| Compound | Symmetry | System | Method | Remark | Result |
|---|---|---|---|---|---|
| CoCuAg8 | Cmmm | on the lattice of CoCuPt8 | DFT-PBEsol | without LO-TO splitting | highest-frequency Γ mode without LO–TO splitting 249 1/cm |
| PtCdAgZn | P4mm, No. 99 | - | DFT-HSE06 | doubtful: it relaxed to a cell whose proportions differ from the given one's by over 8% | density of states within about 0.2 eV of the Fermi energy 0.259 states/eV per atom; average Fermi velocity 10.55 10⁵ m/s |
| TaPt | P4/mmm, No. 123 | - | BEEF-vdW | without LO-TO splitting | highest-frequency Γ mode without LO–TO splitting 155 1/cm |
| Ti3TaRu4 | P4/mmm, No. 123 | - | PET-OMat-S (machine-learned potential) | - | average volume per atom 15.0 Å³ per atom |
| TiZn2Si | P4/mmm, No. 123 | - | DFT-PBEsol | - | density of states within about 0.2 eV of the Fermi energy 0.302 states/eV per atom; average Fermi velocity 6.231 10⁵ m/s; G_VRH 81.59 GPa; VRH Young's modulus 202.5 GPa; elastic stiffness coefficient c11 239.2 GPa; elastic stiffness coefficient c12 85.05 GPa |
| Sc2AgGa3 | Pmm2, No. 25 | - | DFT-HSE06 | - | calculated bandgap energy 0.00 eV |
| ordered Cd0.6Hg0.4S | R3m, No. 160 | - | PBEsol+D3 | - | E_form -0.56 eV per atom |
| FeRh2In | R-3m, No. 166 | -1% isotropic strain within the (0001) plane | SevenNet-0 (machine-learned potential) | not the ground state | max. Γ phonon freq. (computed cell) 189.2 1/cm; energy relative to the unstrained structure 2.004 meV per atom; average in-plane stress (σxx + σyy)/2 (tensile > 0) -2.061 GPa |
| Y2ZnGe3 | P-6m2, No. 187 | - | PET-OMAD-S (machine-learned potential) | - | G_VRH 35.52 GPa; VRH Young's modulus 92.64 GPa; Poisson's ratio (Voigt–Reuss–Hill average) 0.304; polycrystalline P-wave velocity 4.458 km/s; aggregate shear-wave velocity VS 2.365 km/s; Debye characteristic temperature from elastic data 289.4 K |
| ordered Ba0.125Sr0.875Si2 | Pm, No. 6 | - | DFT-PBEsol | - | average volume per atom 25.0 Å³ per atom |
| MgCd2ZnO4 | Amm2, No. 38 | - | DFT-r2SCAN | - | lowest Γ-point phonon frequency excluding acoustic modes (imaginary reported as negative) 54.81 1/cm; orientation-averaged phonon thermal conductivity at 300 K 15.71 W/mK; average lattice thermal conductivity of the isotopically pure crystal at 300 K 16.51 W/mK |
| Y3Cu2PdIn3 | P-62m, No. 189 | - | HISS | - | bulk modulus 85 GPa |